First-principles data

At the r²SCAN level, LaPt<sub>4</sub>In(100) surface (F-43m) shows a surface energy per unit area of 1.49 J/m².
At the r2SCAN+rVV10 level, GaSn<sub>2</sub>Bi(114) surface (I-42d) shows a surface energy per unit area of 0.64 J/m².
According to r2SCAN+U+rVV10, Ni<sub>3</sub>(HNO<sub>3</sub>)<sub>2</sub>(NO<sub>3</sub>)<sub>6</sub>(100) surface (P2<sub>1</sub>/c) has a surface energy per unit area of 0.09 J/m².
According to r²SCAN, Li<sub>3</sub>Sn<sub>7</sub>Te<sub>10</sub>(112) surface (P4/mmm) has a surface energy per unit area of 0.20 J/m².